Calculated properties

low-density amorphous InGaZnO4 (5.53 g/cm³), O atom (bonded to 1 Ga and 2 Zn; 2.90 Å from the defect) at two interstitial H from a split H2 (charge 0; as one H on metal and a hydroxyl; the metals nearest to either H are Zn at 1.6 Å, Ga at 2.4 Å, Zn at 2.5 Å, Ga at 2.6 Å and Zn at 2.7 Å) by r2SCAN (remark: not checked against measurements; a learned potential made the glass; with the core hole its sign may differ) -> initial-state O 1s binding-energy shift (relative to its element's mean in the defect-free film) -0.84 eV, initial-state O 1s binding-energy shift (relative to the same atom without the defect) -0.03 eV
amorphous gallium-zinc oxide (1:2 Ga:Zn), O atom (neighbours Zn at 1.89 Å (which has 4 O), Zn at 1.92 Å (4 O), Zn at 1.94 Å (3 O), Zn at 2.14 Å (4 O); 3.03 Å from the defect) at interstitial H (charge -1; as H on metal; nearest metals Zn at 1.6 Å, Zn at 2.0 Å, Zn at 2.7 Å, Zn at 2.9 Å and Zn at 3.0 Å) by r2SCAN (remark: not checked against measurements; a learned potential made the glass; usually not the lowest form at this charge; includes a lasting rearrangement of the glass; without the cell's charged background, about 0.2 eV higher per unit of positive charge; with the core hole its sign may differ) -> initial-state O 1s binding-energy shift (relative to its element's mean in the defect-free film) -0.17 eV, initial-state O 1s binding-energy shift (relative to the same atom without the defect) 0.70 eV